formula; case; functional; remark; shift of the onset of the O K-edge absorption (relative to the same atom without the defect) [eV]; shift of the centroid of the O K-edge absorption (relative to the same atom without the defect) [eV]
amorphous indium gallium zinc oxide with an atomic ratio of In:Ga:Zn = 4:2:3; "O atom (neighbours Zn at 1.92 Å (which has 3 O), Ga at 2.10 Å (5 O), In at 2.10 Å (5 O), In at 2.58 Å (6 O); 3.3 Å from the defect) at an O vacancy (charge 0; the missing O was bonded to 1 In, 1 Ga and 1 Zn; nearest metals Ga at 1.5 Å, In at 1.7 Å, Zn at 2.3 Å, In at 3.2 Å and Zn at 3.4 Å)"; r2SCAN with a full core hole; "such values missed their lab check; a learned potential made the glass"; 0.07; -0.33
amorphous indium gallium zinc oxide with an atomic ratio of In:Ga:Zn = 2:1:3; "O atom (neighbours Zn at 1.92 Å (which has 4 O), Zn at 2.02 Å (4 O), In at 2.16 Å (5 O), Zn at 2.16 Å (4 O); 2.25 Å from the defect) at an O vacancy (charge 0; the missing O was bonded to 3 In and 1 Zn; nearest metals In at 1.9 Å, Zn at 2.3 Å, In at 2.4 Å, In at 2.5 Å and Zn at 2.8 Å)"; r2SCAN with half a core hole; "such values missed their lab check; a learned potential made the glass; it may ionize in a larger cell"; -0.36; -0.55